Simulation summary

Crystal  Symmetry  Functional  Result
Zn3Au2Rh2  No. 166  r²SCAN  interband ε2 (0.5 eV) 32; interband ε2 (0.75 eV) 28; interband ε2 (1 eV) 26; interband ε2 (1.25 eV) 30; interband ε2 (1.5 eV) 28; interband ε2 (2 eV) 21
IrNiSe4  No. 10  r²SCAN+rVV10  permittivity at 633 nm (ε1) -3.6; permittivity at 633 nm (ε2) 21
TlNbO8P2  No. 14  r²SCAN  electrons per atom (filled shells, P 3p) 1.1; band centre from the valence band top (filled shells, P 3p) -5.74 eV; electrons per atom (filled shells, O 2p) 4.9; band centre from the valence band top (filled shells, O 2p) -3.19 eV
γ-Zn11Co2  -  r²SCAN  bulk modulus 114 GPa